| Compound | Space group | System | Method | Remark | Result |
|---|---|---|---|---|---|
| amorphous InGaZnO₄ surface carrying 6.9 × 10¹⁴ OH/cm² | - | band of the W-O stretch of O bonded to Ga and W (mixed with the Ga-O stretch of O bonded to Ga and W; one mode per cell) at the reacting site after the step O-WF5* + H2O → O-WF4(OH)* + HF (earlier: WF6 binds at O-H and loses F as HF), 1.2 nm² cell | GGA-PBEsol | one small patch, and a learned potential made the glass; the product may have lower forms | average interatomic distance in the bonds that stretch 1.807 angstrom |
| amorphous Hf2Si2O5N2 | - | reaction Si-N + H2 → Si-H + H-N of one molecule with one Si-N bond, lowest found in a search over such bonds | PBE0-D3(BJ) on r2SCAN+rVV10 geometries | barely checked against measurements; a learned potential made the glass; probably about 0.2 eV too low, to judge by coupled cluster on molecules; the search is unsure in glasses with a metal; the attacked bond doesn't fully break; a higher saddle may lie on the way | relative TS energy ΔETS (w.r.t. the gas-phase reactant and guest-free glass) 1.24 eV |
| the reaction SiH(CH3)3* → SiH(CH3)2* + CH3* on Mo(110) precovered with 2.3 acac per nm² | - | 1.75 nm² cell, acac: acetylacetonate | r2SCAN+rVV10//rev-vdW-DF2 | the same calculation in rev-vdW-DF2 missed its lab check on clean surfaces' barriers; the layer has a lower arrangement that the search missed; only an estimate, as no saddle converged; the clean surface's cell may differ in width; further bonds break past the saddle | transition-state energy relative to that on the clean surface, both referenced to the gas phase 0.49 eV |
| splitting of surface-bound Ti(CH₃)Cl₃ into adsorbed Ti(CH₂)Cl₃ and one hydrogen adatom on the aluminum-terminated (110) face of Al₃Ti precovered with 10.0 chlorine atoms per square nanometer | - | 1.4 nm² cell | RPBE//rev-vdW-DF2 | the layer has a lower arrangement that the search missed; the surface itself rearranges; the layer rearranges into a higher form than its reference, and a lower one may exist; may include a further rebuilding of the surface; a lower path may have been missed | transition-state energy referenced to the vapour-phase reactant 3.23 eV |
| MoP (molybdenum monophosphide) | #187 | Pt-on-P substitution (PtP) | PBEsol on r2SCAN geometries | not checked against measurements | solution energy of Pt relative to bulk Pt and bulk P 3.20 eV |
| NbAl₃ (niobium trialuminide) | #139 | vacancy-mediated migration of Cd, on Al's site, paired with a vacancy of Al | optB86b-vdW on r2SCAN geometries | the same calculation in r2SCAN missed its lab check | Ea for diffusion at constant cv 0.96 eV |
| beta-Si3N4 | P63/m | C on Si's site next to Hf on Si's site, charge -2, atom: Hf with 5 N at 2.02 to 2.29 Å, part of the defect | r2SCAN ΔSCF | such values missed their lab check, which had only other elements; the frozen core may make Hf's shifts 10 to 20% too large | Hf 4f core-level shift with respect to Hf_Si in the 0 charge state -0.18 eV; Hf 4f initial-state CLS vs. Hf_Si (q = 0) -0.03 eV; final-state contribution to the Hf 4f core-level shift relative to Hf on the Si site in charge state 0 -0.15 eV |
| sapphire (aluminium oxide) | - | Mn-on-Al substitution (MnAl), charge -1, spin 5/2, about C3 symmetry, nucleus: Al with 6 O at 1.90 to 1.93 Å, 2.76 Å from the atom with the most spin | r2SCAN on HSE06 geometries | the isotropic part lacks core polarization | isotropic ²⁷Al HFCC -0.45 MHz; ²⁷Al anisotropic hyperfine constant b (A∥ = a + 2b) 0.86 MHz |
| Mn_6 cluster on uncovered β-Mo₂N(001) | - | lowest heaped or upright form | GGA-PBEsol | - | d_min(Mn-Mn) in the cluster 2.34 angstrom; minimum distance to surface N atoms 1.89 angstrom; cluster net charge from Bader analysis 0.76 e; Hirshfeld net spin population N↑ − N↓ of the cluster 13.8 μ_B; energy to detach the cluster from the support with its shape held frozen (positive if bound) 13.58 eV |
| 4H-carborundum | #186 | C-on-Si antisite defect next to an As-on-Si substitution (CSi–AsSi), 4H polytype, charge +1, on the Si site with 4 C at 1.88 to 1.89 Å, atom: Si with 4 C at 1.86 to 1.95 Å, 3.1 Å from the defect | PBEsol ΔSCF on r2SCAN geometries | such values missed their lab check; the frozen core may make Si's shifts 10 to 20% too large | silicon 2p core-electron binding energy minus its value at the same site in the defect-free lattice 0.45 eV; Si 2p binding energy minus its site-averaged value in the defect-free lattice 0.43 eV |
| Al(111) surface, no adsorbates or surface termination groups | - | reaction SiH2Cl* → SiH2* + Cl* (further dissociation; following SiH2Cl2 → SiH2Cl* + Cl*; the grafted Si is bonded to one Al of the surface), 1.10 nm² cell | rev-vdW-DF2//r2SCAN+rVV10 | not checked against measurements | reaction energy ΔE 0.17 eV |
| non-crystalline In-Zn oxide of metal composition In:Zn = 2:1 | - | O atom (bonded to 3 In and 1 Zn; 3.02 Å from the defect) at interstitial H (charge -1; as a hydroxyl; nearest metals Zn at 2.5 Å, Zn at 2.6 Å, Zn at 2.6 Å, In at 2.7 Å and In at 2.8 Å) | r²SCAN | such values missed their lab check; a learned potential made the glass; it may ionize in a larger cell; metals trap two of the electrons, and in HSE06 such forms are almost never as stable as charge +1 | C_Q (e²qQ/h) of ¹⁷O 2.75 MHz; η (EFG) 0.06 |
| amorphous indium gallium zinc oxide with an atomic ratio of In:Ga:Zn = 2:1:3 | - | In atom (neighbours O at 2.06, 2.09, 2.12, 2.19 and 2.44 Å; nearest metal Ga at 3.40 Å; 2.34 Å from the defect) at an O vacancy (charge +2; the missing O was bonded to 2 In and 2 Zn; nearest metals In at 2.3 Å, In at 2.6 Å, Zn at 2.7 Å, Zn at 3.0 Å and Zn at 3.1 Å) | LAK on r2SCAN geometries | such values missed their lab check, which had only other elements; a learned potential made the glass; the sign means little, as η is near 1 | indium-115 quadrupolar coupling C_Q -140 MHz; η (EFG) 0.98 |
| Si₂₂C₂₂O₃₃H₆₆ supercell representing low-k OSG (SiCOH) with one terminal methyl per Si | - | reaction Si-O + CH3OH → Si-OCH3 + H-O of one molecule with one Si-O bond, at one 1.63 Å bond picked for a low transition state, with the attacked Si bonded to 3 O and 1 C, and the leaving O to 2 Si at an angle of 132° to the bond | transition-state theory on r2SCAN+rVV10 | not checked against measurements; the glass is a bond-switching model; may be several orders of magnitude too high; the highest of 2 saddles; no tunnelling or back reaction | log10 of the rate constant in s⁻¹ from the pre-reaction complex at 25 °C -12.6; log10(r/s⁻¹) for the per-bond rate r at 25 °C and an equilibrium gas pressure of 1 bar -12.8 |
| substrate-free Hf₀.₅Zr₀.₅O₂ film 6 cation layers thick, cut parallel to the (001) plane of the monoclinic P21/c crystal | - | Hf and Zr in alternate planes, 2×1 cell, bare, doped with 2 Ga for Hf and 1 O vacancy per 53 Å² cell, dopants in the middle layers | one-shot HSE06 on r2SCAN+rVV10 orbitals and geometries | not checked against measurements; the doped film is only metastable | E_sol(Ga) per Ga, β-Ga₂O₃ absorbed, monoclinic HfO₂ expelled 0.855 eV per Ga |
| hydroxylated rutile SnO₂(110) slab, 4.7 terminal OH and 4.7 μ-OH per nm² | - | C atom (in C2H5Ga; bonded to 3 H and C) of the adsorbed product of the step O-H* + O-GaEt2* → (O)2GaEt* + C2H6 (earlier: GaEt3 binds at O-H and loses Et as C2H6), coverage 0.78 per nm² | r2SCAN on r2SCAN+rVV10 geometries | the product may have lower forms | net Bader charge of the carbon atom in the ground state 0.05 e; Bader charge of C with the core hole (hole charge included) -1.07 e; Bader electron gain ΔN of the adsorbate in response to core ionization (overestimates the transferred charge) 0.14 |
| SiO2 on relaxed Si0.75Ge0.25(001) | - | Ge atom (bonded to 2 Si at 2.40 to 2.45 Å and 1 Ge at 2.48 Å; 0.0 Å from the defect's centre; 1.0 Å into the Si0.75Ge0.25 from the interface) at a Ge dangling bond (backed by two Si and one Ge) (charge -1; 1.0 Å into the Si0.75Ge0.25 from the interface) in a stack | PBEsol ΔSCF on HSE06 geometries | atoms' shifts narrowly missed their lab check; one small model of the interface; the alloy is an ordered stand-in | EB(Ge 2p, with defect) − EB(Ge 2p, same atom without defect) -1.13 eV; initial-state contribution to the Ge 2p core-level shift relative to the same atom without the defect -1.00 eV; final-state term of ΔEB(Ge 2p) relative to the same atom in the defect-free model -0.13 eV |
| non-crystalline In-Ga oxide of metal composition In:Ga = 1:5 | - | O atom (bonded to 1 In and 2 Ga; 3.77 Å from the defect) at interstitial H (charge -1; as a hydroxyl; nearest metals Ga at 2.4 Å, Ga at 2.7 Å, In at 2.7 Å, Ga at 2.8 Å and In at 3.2 Å) | r²SCAN | not checked against measurements; a learned potential made the glass; it may ionize in a larger cell; metals trap two of the electrons, and in HSE06 such forms are almost never as stable as charge +1; without the cell's charged background, about 0.2 eV higher per unit of positive charge; with the core hole its sign may differ | initial-state O 1s core-level binding energy shift relative to the O average in the defect-free film -0.23 eV; ΔEB(O 1s, initial state) with respect to the same site in the defect-free cell -0.05 eV |
| the reaction Co(acac)3* → Co(CH3C(O)CHC(CH2)O)(acac)2* + H* on Co/Si-terminated CoSi(100) precovered with 1.9 N(CH3)2 per nm² | - | 1.56 nm² cell, acac: acetylacetonate | rev-vdW-DF2 | this method missed its lab check on clean surfaces' barriers | ETS − EIS, with the adsorbed reactant as initial state 0.51 eV; transition-state energy relative to that on the clean surface, both referenced to the gas phase 0.84 eV |
| amorphous Ga-Zn oxide (Ga:Zn = 1:5) | - | O atom (bonded to 4 Zn; 3.32 Å from the defect) at an O vacancy (charge +2; the missing O was bonded to 5 Zn; nearest metals Zn at 2.3 Å, Zn at 2.3 Å, Zn at 2.4 Å, Zn at 2.6 Å and Zn at 2.7 Å) | HSE06 on r2SCAN geometries | such values missed their lab check; a learned potential made the glass; includes a lasting rearrangement of the glass | C_Q (e²qQ/h) of ¹⁷O 3.37 MHz |
| OH-treated Si dangling bond (N3 back-bonded) near the Si₃N₄/Al₀.₂₅Ga₀.₇₅N interface on the polar faces | - | 1.0 Å into the amorphous Si3N4 from interface 2, the N face, (000-1), of Al0.25Ga0.75N against Si3N4 | HSE06 | one site in one model; the site was built around H, so may be tight; a lower structure may be missing; not checked against measurements | binding energy (positive if bound) relative to a free OH radical, charge 0 before and after 5.54 eV; E_bind (> 0 for bound) with respect to free OH•, EF at VBM(Al₀.₂₅Ga₀.₇₅N) 2.31 eV; binding energy (positive if bound) relative to a free OH radical, Fermi level at mid-gap of Al₀.₂₅Ga₀.₇₅N 4.17 eV; binding energy relative to the gas-phase OH radical (positive when bound), Fermi energy at the CBM of Al₀.₂₅Ga₀.₇₅N 5.26 eV |
| CoSi₂ (cobalt disilicide) | #225 | atomic site-swapping disorder, long-range order parameter 0.89, where 1 is ordered and 0 random, begun with parallel moments | r2SCAN on PBEsol geometries | this functional tends to overestimate metals' moments | electronic density of states at the Fermi energy, N(EF) 0.29 states/(eV atom); per-atom energy increase over the pristine crystal 0.074 eV per atom |
| amorphous indium gallium zinc oxide with an atomic ratio of In:Ga:Zn = 1:4:1 | - | O atom (bonded to 3 Ga at 1.84 to 1.89 Å), defect-free, quenched sample 6 | HSE06 on r2SCAN geometries | such values missed their lab check; a learned potential made the glass | C_Q (e²qQ/h) of ¹⁷O 6.02 MHz |
| amorphous indium gallium zinc oxide with an atomic ratio of In:Ga:Zn = 3:1:2 | - | O atom (bonded to 4 In; 2.32 Å from the defect) at an O vacancy with one H 3.6 Å away (charge -1; as H on metal; the missing O was bonded to 3 In and 1 Ga; the metals nearest to the vacant site are Zn at 1.5 Å, Ga at 1.6 Å, In at 2.5 Å, Zn at 2.8 Å and Zn at 3.5 Å) | r²SCAN | such values missed their lab check; a learned potential made the glass; it may ionize in a larger cell; metals trap two of the electrons, and in HSE06 such forms are almost never as stable as charge +1 | C_Q (e²qQ/h) of ¹⁷O 1.72 MHz; η (EFG) 0.67 |
| N/Ru(0001) at a coverage of 1.3 atoms/nm² | - | recoil ejection of N from the surface, kick along the outward normal to the N atom, which has 3 N-Ru bonds to the surface and is outermost, 0.76 nm² cell at 0 K, one trajectory after a recoil of 6.583 eV | r2SCAN molecular dynamics | - | change in potential energy ΔU at t = 5.9 fs 1.72 eV; change in potential energy ΔU at t = 13.69 fs 4.46 eV; change in potential energy ΔU at t = 26.27 fs 5.61 eV; change in potential energy ΔU at t = 42.99 fs 5.95 eV; change in potential energy ΔU at t = 65.45 fs 6.06 eV |
| V_W in the near-interface region of amorphous Al₂O₃ on a WSe₂ monolayer | - | 3.2 Å into the monolayer WSe2 from interface 2, at a site bonded to 6 Se | HISS | one site in one model; shallow levels aren't counted; includes a wider rearrangement of the stack; the carrier is trapped on other atoms nearby; a broken-symmetry spin state | most stable charge state for EF at the valence band maximum of monolayer WSe₂ 0.00 e; charge state with the lowest formation energy for EF at the CBM of ML WSe₂ -3 e |
| adsorbate-free Rh (111) facet | - | surface Rh atom (bonded to 9 Rh, and to Cl of the adsorbate; level with the adsorbate-free surface's top heavy atom; one of 6 alike) beside intact adsorbed MoOCl4, coverage 1.01 per nm² | r2SCAN on r2SCAN+rVV10 geometries | at best metastable, as a reacted form is lower | net Bader charge of the rhodium atom in the ground state 0.07 e; Bader charge of Rh with the core hole (hole charge included) -0.06 e; max–min spread in initial-state Rh 3d5/2 chemical shifts among like atoms 0.20 eV |
| GaN(10-10), with one F on each top Ga and one H on each top N | - | O atom (in Cl2MoO2; bonded to Mo) of reacted MoO2Cl2 (turned into Cl2FMoO2 (with F from the slab, on F and Ga)), coverage 1.01 per nm² | HSE06 ΔSCF on r2SCAN+rVV10 geometries | not checked against measurements; other products may be lower | O 1s core-electron binding energy shift (ΔCEBE) relative to O bound to Mo in an isolated MoO₂Cl₂ molecule -0.69 eV |
| SiH3Cl adsorbed on Si-terminated Mo3Si(110) precovered with 8.9 Si per nm² | - | 1.35 nm² cell | RPBE//rev-vdW-DF2 | the same calculation in rev-vdW-DF2 missed its lab check on clean surfaces | surface binding energy of the adsorbate, Eb (negative if bound) 0.18 eV |
| monolayer MoS₂ | - | one impact of a neutral 5 eV O atom, incident along the normal, aimed at a point 0.1 Å from the highest Mo atom, on a line that passes 1.77 Å from S at the top and 1.80 Å from S at the top, slab at 0 K | PBEsol on r2SCAN geometries | not checked against measurements; one trajectory, not a mean | energy of the relaxed slab containing the O, plus the ejecta at rest, minus that of the untouched slab and the free projectile -3.99 eV |
| cubic scandium(III) oxide | - | N-on-O substitution (NO), charge +4, C1 symmetry | PBEsol at r2SCAN's lattice | - | average N–O bond length over 2 bonds to the defect N 1.360 angstrom |
| monoclinic hafnium dioxide | #14 | oxygen–hafnium divacancy (VO–VHf), on the O site with 3 Hf neighbours at a mean 2.08 Å, net spin 0 μB at charge -2 and 1 μB at charge -3, in a metastable form at charge -3 | HISS | such barriers missed their lab check, and real ones can be far lower | classical electron-capture energy barrier from the crossing of the configuration-coordinate curves, initial charge -2 0.12 eV |